DFT results

Calculations on p-type carriers in Ba3SeS2 (Immm) with r2SCAN + spin-orbit coupling yield a S (600 K, doping 1e+18 cm⁻³) of 723 μV K⁻¹, a S (600 K, doping 1e+19 cm⁻³) of 525 μV K⁻¹, a S (600 K, doping 1e+20 cm⁻³) of 331 μV K⁻¹ and a S (600 K, doping 1e+21 cm⁻³) of 154 μV K⁻¹. With HSE06 + spin-orbit coupling, we obtain for p-type carriers in C14H6AgN7O3 (Cm) a S (600 K, doping 1e+18 cm⁻³) of 710 μV K⁻¹, a S (600 K, doping 1e+19 cm⁻³) of 512 μV K⁻¹, a S (600 K, doping 1e+20 cm⁻³) of 312 μV K⁻¹ and a S (600 K, doping 1e+21 cm⁻³) of 94 μV K⁻¹. Calculations on p-type carriers in AgInTeS4 (Imma) with r2SCAN + spin-orbit coupling (remark: The undoped crystal's own electrons and holes change the coefficient by 10 μV/K or more up to 10¹⁸ per cm³ at 600 K and up to 10¹⁹ at 900 K, and the second set's often at heavier doping and lower temperature too. Those values, of which some even have their sign reversed, hang on the gap, and on giving electrons and holes the same relaxation time. r2SCAN usually makes a gap too narrow. HSE06 gives these bands a gap of 1.16 eV) yield a S (600 K, doping 1e+18 cm⁻³) of 723 μV K⁻¹, a S (600 K, doping 1e+19 cm⁻³) of 569 μV K⁻¹, a S (600 K, doping 1e+20 cm⁻³) of 371 μV K⁻¹ and a S (600 K, doping 1e+21 cm⁻³) of 174 μV K⁻¹. Calculations on free carriers (electrons) in Ba2Lu2O5 (P4/mmm) with r2SCAN + spin-orbit coupling yield a S (600 K, doping 1e+18 cm⁻³) of -537 μV K⁻¹, a S (600 K, doping 1e+19 cm⁻³) of -340 μV K⁻¹, a S (600 K, doping 1e+20 cm⁻³) of -158 μV K⁻¹ and a S (600 K, doping 1e+21 cm⁻³) of -45 μV K⁻¹. With HSE06 + spin-orbit coupling, we obtain for p-type carriers in Ba3SrSi2 (Pmc21) a S (600 K, doping 1e+18 cm⁻³) of 550 μV K⁻¹, a S (600 K, doping 1e+19 cm⁻³) of 410 μV K⁻¹, a S (600 K, doping 1e+20 cm⁻³) of 230 μV K⁻¹ and a S (600 K, doping 1e+21 cm⁻³) of 111 μV K⁻¹. Calculations on free carriers (electrons) in matlockite-type calcium hydride bromide with HSE06 + spin-orbit coupling yield a S (600 K, doping 1e+18 cm⁻³) of -625 μV K⁻¹, a S (600 K, doping 1e+19 cm⁻³) of -427 μV K⁻¹, a S (600 K, doping 1e+20 cm⁻³) of -236 μV K⁻¹ and a S (600 K, doping 1e+21 cm⁻³) of -82 μV K⁻¹. With r2SCAN + spin-orbit coupling, we obtain for holes in AgInSnS4 (Imma) (remark: The undoped crystal's own electrons and holes change the coefficient by 10 μV/K or more up to 10¹⁹ per cm³ at 900 K, and the second set's often at heavier doping and lower temperature too. Those values hang on the gap, and on giving electrons and holes the same relaxation time. r2SCAN usually makes a gap too narrow. HSE06 gives these bands a gap of 1.45 eV) a S (600 K, doping 1e+18 cm⁻³) of 770 μV K⁻¹, a S (600 K, doping 1e+19 cm⁻³) of 573 μV K⁻¹, a S (600 K, doping 1e+20 cm⁻³) of 376 μV K⁻¹ and a S (600 K, doping 1e+21 cm⁻³) of 185 μV K⁻¹. With r2SCAN + spin-orbit coupling, we obtain for free carriers (electrons) in GaAlTe3 (Cc) (remark: The undoped crystal's own electrons and holes change the coefficient by 10 μV/K or more up to 10¹⁸ per cm³ at 900 K, and the second set's often at heavier doping and lower temperature too. Those values hang on the gap, and on giving electrons and holes the same relaxation time. r2SCAN usually makes a gap too narrow. HSE06 gives these bands a gap of 1.23 eV) a S (600 K, doping 1e+18 cm⁻³) of -482 μV K⁻¹, a S (600 K, doping 1e+19 cm⁻³) of -288 μV K⁻¹, a S (600 K, doping 1e+20 cm⁻³) of -126 μV K⁻¹ and a S (600 K, doping 1e+21 cm⁻³) of -58 μV K⁻¹. With r2SCAN + spin-orbit coupling, we obtain for free carriers (electrons) in cubic perovskite rubidium magnesium fluoride a S (600 K, doping 1e+18 cm⁻³) of -488 μV K⁻¹, a S (600 K, doping 1e+19 cm⁻³) of -292 μV K⁻¹ and a S (600 K, doping 1e+20 cm⁻³) of -119 μV K⁻¹. With r2SCAN + spin-orbit coupling, we obtain for electrons in Ag2ZnSiO4 (I-4) (remark: The undoped crystal's own electrons and holes change the coefficient by 10 μV/K or more up to 10¹⁸ per cm³ at 900 K, and the second set's often at heavier doping and lower temperature too. Those values hang on the gap, and on giving electrons and holes the same relaxation time. r2SCAN usually makes a gap too narrow. HSE06 gives these bands a gap of 2.06 eV) a S (600 K, doping 1e+18 cm⁻³) of -442 μV K⁻¹, a S (600 K, doping 1e+19 cm⁻³) of -250 μV K⁻¹ and a S (600 K, doping 1e+20 cm⁻³) of -92 μV K⁻¹. Calculations on free carriers (electrons) in AgCuIn2S4 (I-4) with r2SCAN + spin-orbit coupling (remark: The undoped crystal's own electrons and holes change the coefficient by 10 μV/K or more up to 10¹⁸ per cm³ at 600 K and up to 10¹⁹ at 900 K, and the second set's often at heavier doping and lower temperature too. Those values hang on the gap, and on giving electrons and holes the same relaxation time. r2SCAN usually makes a gap too narrow. HSE06 gives these bands a gap of 1.26 eV) yield a S (600 K, doping 1e+18 cm⁻³) of -286 μV K⁻¹, a S (600 K, doping 1e+19 cm⁻³) of -137 μV K⁻¹ and a S (600 K, doping 1e+20 cm⁻³) of -50 μV K⁻¹. Calculations on free carriers (electrons) in SrTeO3·H2O (P21/c) with r2SCAN + spin-orbit coupling yield a S (600 K, doping 1e+18 cm⁻³) of -686 μV K⁻¹, a S (600 K, doping 1e+19 cm⁻³) of -488 μV K⁻¹, a S (600 K, doping 1e+20 cm⁻³) of -294 μV K⁻¹ and a S (600 K, doping 1e+21 cm⁻³) of -118 μV K⁻¹. With HSE06 + spin-orbit coupling, we obtain for free carriers (electrons) in SrBi2O4 (R-3m) a S (600 K, doping 1e+18 cm⁻³) of -763 μV K⁻¹, a S (600 K, doping 1e+19 cm⁻³) of -565 μV K⁻¹, a S (600 K, doping 1e+20 cm⁻³) of -366 μV K⁻¹ and a S (600 K, doping 1e+21 cm⁻³) of -168 μV K⁻¹. With HSE06 + spin-orbit coupling, we obtain for p-type carriers in alpha-sodium antimony disulfide a S (600 K, doping 1e+18 cm⁻³) of 480 μV K⁻¹, a S (600 K, doping 1e+19 cm⁻³) of 285 μV K⁻¹, a S (600 K, doping 1e+20 cm⁻³) of 120 μV K⁻¹ and a S (600 K, doping 1e+21 cm⁻³) of 57 μV K⁻¹. Calculations on free carriers (electrons) in Sm4N2S3 (C2/m) with r2SCAN + spin-orbit coupling yield a S (600 K, doping 1e+18 cm⁻³) of -645 μV K⁻¹, a S (600 K, doping 1e+19 cm⁻³) of -446 μV K⁻¹, a S (600 K, doping 1e+20 cm⁻³) of -248 μV K⁻¹ and a S (600 K, doping 1e+21 cm⁻³) of -61 μV K⁻¹. Calculations on free carriers (electrons) in C6H12Li2O12S2 (P-1) with r2SCAN + spin-orbit coupling (remark: The electrons are so heavy that they may hop rather than move in bands, which the calculation assumes) yield a S (600 K, doping 1e+18 cm⁻³) of -748 μV K⁻¹, a S (600 K, doping 1e+19 cm⁻³) of -549 μV K⁻¹, a S (600 K, doping 1e+20 cm⁻³) of -350 μV K⁻¹ and a S (600 K, doping 1e+21 cm⁻³) of -141 μV K⁻¹. Calculations on p-type carriers in LiDyS2 (R-3m) with r2SCAN + spin-orbit coupling yield a S (600 K, doping 1e+18 cm⁻³) of 651 μV K⁻¹, a S (600 K, doping 1e+19 cm⁻³) of 453 μV K⁻¹, a S (600 K, doping 1e+20 cm⁻³) of 258 μV K⁻¹ and a S (600 K, doping 1e+21 cm⁻³) of 106 μV K⁻¹. With r2SCAN + spin-orbit coupling, we obtain for electrons in rock-salt RbBr (Fm-3m) a S (600 K, doping 1e+18 cm⁻³) of -460 μV K⁻¹, a S (600 K, doping 1e+19 cm⁻³) of -266 μV K⁻¹ and a S (600 K, doping 1e+20 cm⁻³) of -101 μV K⁻¹. With r2SCAN + spin-orbit coupling, we obtain for p-type carriers in TeSe2 (C2) (remark: The undoped crystal's own electrons and holes change the coefficient by 10 μV/K or more up to 10¹⁹ per cm³ at 900 K, and the second set's often at heavier doping and lower temperature too. Those values hang on the gap, and on giving electrons and holes the same relaxation time. r2SCAN usually makes a gap too narrow. HSE06 gives these bands a gap of 1.05 eV) a S (600 K, doping 1e+18 cm⁻³) of 641 μV K⁻¹, a S (600 K, doping 1e+19 cm⁻³) of 451 μV K⁻¹, a S (600 K, doping 1e+20 cm⁻³) of 262 μV K⁻¹ and a S (600 K, doping 1e+21 cm⁻³) of 96 μV K⁻¹. Calculations on holes in Zn3SeS2 (Cc) with HSE06 + spin-orbit coupling yield a S (600 K, doping 1e+18 cm⁻³) of 643 μV K⁻¹, a S (600 K, doping 1e+19 cm⁻³) of 446 μV K⁻¹, a S (600 K, doping 1e+20 cm⁻³) of 258 μV K⁻¹ and a S (600 K, doping 1e+21 cm⁻³) of 110 μV K⁻¹. With r2SCAN + spin-orbit coupling, we obtain for free carriers (electrons) in PbZrO4 (I41/a) a S (600 K, doping 1e+18 cm⁻³) of -479 μV K⁻¹, a S (600 K, doping 1e+19 cm⁻³) of -284 μV K⁻¹ and a S (600 K, doping 1e+20 cm⁻³) of -117 μV K⁻¹. With r2SCAN + spin-orbit coupling, we obtain for free carriers (electrons) in Sr2Ca(AsO4)2 (R-3m) a S (600 K, doping 1e+18 cm⁻³) of -476 μV K⁻¹, a S (600 K, doping 1e+19 cm⁻³) of -281 μV K⁻¹ and a S (600 K, doping 1e+20 cm⁻³) of -112 μV K⁻¹. Calculations on free carriers (electrons) in behoite (beryllium hydroxide) with HSE06 + spin-orbit coupling yield a S (600 K, doping 1e+18 cm⁻³) of -503 μV K⁻¹, a S (600 K, doping 1e+19 cm⁻³) of -307 μV K⁻¹ and a S (600 K, doping 1e+20 cm⁻³) of -131 μV K⁻¹. Calculations on free carriers (electrons) in Y3In3TiS8 (R-3m) with HSE06 + spin-orbit coupling yield a S (600 K, doping 1e+18 cm⁻³) of 25 μV K⁻¹, a S (600 K, doping 1e+19 cm⁻³) of -305 μV K⁻¹, a S (600 K, doping 1e+20 cm⁻³) of -173 μV K⁻¹ and a S (600 K, doping 1e+21 cm⁻³) of -80 μV K⁻¹.